Simulation summary

Task: estimate the r²SCAN+rVV10 result for triclinic Hg2HfCl5 (P-1, no. 2).
Answer: states at Fermi level with spin-orbit coupling 0.06 per eV per atom

Q: What does DFT (r2SCAN) give for tetragonal Y2Pd3GaGe4 (P-4m2, no. 115)?
A: The reflectance (450 nm) is 52 %, the reflectance (550 nm) is 48 %, the reflectance (633 nm) is 53 % and the reflectance (650 nm) is 53 %.

Q: What does DFT (r2SCAN) give for Na4Be(NH2)6 (Fdd2)?
A: The mean Bader basin volume (Na) is 8.8 Å³, the mean Bader basin volume (Be) is 1.5 Å³, the mean Bader basin volume (N) is 18.8 Å³ and the mean Bader basin volume (H) is 5.0 Å³.

Q: What does r²SCAN+rVV10 give for triclinic AgBi2F12 (P-1, no. 2)?
A: The shear modulus is 9.9 GPa, the Young's modulus is 26.2 GPa, the Poisson ratio is 0.32, the density is 5.86 g/cm³, the hydrostatic bulk modulus is 23.4 GPa and the universal anisotropy index is 2.6.

Task: estimate the r²SCAN shifted to the HSE06 gap result for trigonal CaHfIrO6 (P-31c, no. 163).
Answer: refractive index at 589 nm (across c) 3.11 and refractive index at 589 nm (along c) 2.66

Task: estimate the DFT (r2SCAN) result for monoclinic LiPa8S17 (C2/m, no. 12).
Answer: nearest neighbours (Li–S) 2.39 Å and nearest neighbours (Pa–S) 2.70 Å

Q: What does r²SCAN+rVV10 give for triclinic K2AgSnCl8 (P-1, no. 2)?
A: The hole mass (at 7° from [1−10]) is 13 m_e.

Task: estimate the DFT (r2SCAN) result for YCoGa (Pnma).
Answer: volume 18.2 Å³/atom